Calculated properties

NiCaAs2 (I-4m2) by r²SCAN => reflectance (450 nm) 43 %, reflectance (550 nm) 42 %, reflectance (633 nm) 38 %, reflectance (650 nm) 36 %
CaRuSn (P4/nmm) by r²SCAN => reflectance (450 nm) 45 %, reflectance (550 nm) 39 %, reflectance (633 nm) 48 %, reflectance (650 nm) 49 %
HfBaSe3 (P63/mmc) by r²SCAN+rVV10 => reflectance (450 nm) 34 %, reflectance (550 nm) 27 %, reflectance (633 nm) 24 %, reflectance (650 nm) 23 %
SnInRhSr (R3m) by r²SCAN => reflectance (450 nm) 38 %, reflectance (550 nm) 51 %, reflectance (633 nm) 53 %, reflectance (650 nm) 54 %
ZrCuZnSn (Pmmm) by r²SCAN => reflectance (450 nm) 49 %, reflectance (550 nm) 50 %, reflectance (633 nm) 45 %, reflectance (650 nm) 45 %
La8GeSe7 (Fm-3m) by r²SCAN+rVV10 => reflectance (450 nm) 18 %, reflectance (550 nm) 25 %, reflectance (633 nm) 25 %, reflectance (650 nm) 25 %
La2Nb2O5Se2 (I4/mmm) by r²SCAN => reflectance (450 nm) 18 %, reflectance (550 nm) 13 %, reflectance (633 nm) 8 %, reflectance (650 nm) 9 %
ZnCaSr (P4/nmm) by r²SCAN => reflectance (450 nm) 49 %, reflectance (550 nm) 72 %, reflectance (633 nm) 75 %, reflectance (650 nm) 73 %
ZnPtRhV (P4mm) by r²SCAN => reflectance (450 nm) 57 %, reflectance (550 nm) 61 %, reflectance (633 nm) 63 %, reflectance (650 nm) 63 %
Ti3Mn2Au (P4/mmm) by r²SCAN => reflectance (450 nm) 45 %, reflectance (550 nm) 46 %, reflectance (633 nm) 51 %, reflectance (650 nm) 53 %
Ga6InZn (Pmm2) by r²SCAN => reflectance (450 nm) 73 %, reflectance (550 nm) 62 %, reflectance (633 nm) 60 %, reflectance (650 nm) 60 %
Mg12Nd (I4/mmm) by r²SCAN => reflectance (450 nm) 81 %, reflectance (550 nm) 78 %, reflectance (633 nm) 79 %, reflectance (650 nm) 78 %
Ga3AuZr2 (Cm) by r²SCAN => reflectance (450 nm) 50 %, reflectance (550 nm) 50 %, reflectance (633 nm) 49 %, reflectance (650 nm) 50 %
In3Fe2Hf3 (P-62m) by r²SCAN => reflectance (450 nm) 52 %, reflectance (550 nm) 48 %, reflectance (633 nm) 55 %, reflectance (650 nm) 55 %
Al7Pd2Mg3 (R-3m) by r²SCAN => reflectance (450 nm) 72 %, reflectance (550 nm) 71 %, reflectance (633 nm) 71 %, reflectance (650 nm) 71 %
SnIrHf (P-62m) by r²SCAN => reflectance (450 nm) 49 %, reflectance (550 nm) 49 %, reflectance (633 nm) 48 %, reflectance (650 nm) 47 %